First-principles data

harmonic transition-state theory on r²SCAN+rVV10//rev-vdW-DF2 predicts that CH3C(CH3)CH3(a) → CH3C(CH2)CH3(a) + H(a) on the Ru(10-11) facet (remark: the same calculation in rev-vdW-DF2 missed its lab check on barriers) has a log10 k_fwd (s⁻¹) at 200 °C of 13.0, a log10 k_fwd (s⁻¹) at 300 °C of 13.1, a log10 k_fwd (s⁻¹) at 400 °C of 13.1 and a log10 of the reverse rate constant in s⁻¹ at 300 °C, per site at unit coverages of 3.6.